Computed values

Formula & Space group & System & Theory & Remark & Result \\
\hline
monoclinic WO3 (tungstia) & P2_1/c, No. 14 & Au substitutional on W & r²SCAN & this charge state isn't settled & shortest Au–O separation, defect charge +1 1.93 angstrom; distance of the Au atom from the lattice site, charge +1 0.76 angstrom \\
trigonal yttrium oxide fluoride & - & Au substitutional on Y & DD-RSH-CAM & this charge state isn't settled & shortest Au–O separation, defect charge -2 2.04 angstrom; distance of the Au atom from the lattice site, charge -2 0.86 angstrom; shortest Au–O separation, defect charge -4 2.67 angstrom; distance of the Au atom from the lattice site, charge -4 1.06 angstrom \\
YAG (yttrium aluminium garnet) & - & Au substitutional on Y & r²SCAN & - & shortest Au–O separation, defect charge +1 2.09 angstrom; distance of the Au atom from the lattice site, charge +1 0.03 angstrom; shortest Au–O separation, defect charge -1 2.24 angstrom; distance of the Au atom from the lattice site, charge -1 0.10 angstrom; shortest Au–O separation, defect charge -2 2.48 angstrom; distance of the Au atom from the lattice site, charge -2 0.02 angstrom \\